Calculated properties

When BaMg2Cu2 (I4/mmm) (+1.5% uniaxial strain along [001], other dimensions held) is calculated with HSE06 (remark: without LO-TO splitting), the top zone-centre optical mode is 219 cm⁻¹. We ran PBEsol on As₃Ga₅Sb₂ (I4̄m2) (remark: without LO-TO splitting) and found that its top zone-centre optical mode is 255 cm⁻¹. When AuCu I (uniaxial ε_[001] = -2.4%, ε⊥ = 0) is calculated with EAM (force field) (remark: without LO-TO splitting), the top zone-centre optical mode is 207 cm⁻¹. When AgMg2GaS4 (I-42m) is calculated with PET-OMat-S (machine-learned potential) (remark: without LO-TO splitting), the top zone-centre optical mode is 338 cm⁻¹.